Calculated properties

With r2SCAN, we obtain for Zn9GaAl2 (space group P4/mmm) a DOS at E_F of 0.29 per eV per atom.